Simulation summary

compound	symmetry	theory	remark	bulk modulus [GPa]
ordered Al0.75Ga0.25O	C2	PBEsol	-	100
Ba5AgZn4	P4/mmm	PET-OMat-S (machine-learned potential)	-	21
wurtzite-stannite Ag2ZnSiS4	-	PBEsol	-	71
BaRhCu2	R3m	PET-OMat-S (machine-learned potential)	-	58
MgLaPdAg	R3m	PET-OMAD-S (machine-learned potential)	-	58
Ta4VMo	I4/mmm	PBEsol	-	215
Sn6SiGe7	R3m	PBEsol	-	54
CoAgCu5	R3m	EAM (force field)	-	122
ordered Mg3In0.5Al0.5	P4/mmm	PET-MAD-S 1.6 (machine-learned potential)	-	44
FeGe2 (iron digermanide)	P4_2/mnm	PET-OMat-S (machine-learned potential)	-	119
Zr2Ir3Ni3	Pmmm	HSE06	-	236
Cu4CoSi2S7	C2	r2SCAN	not the ground state	89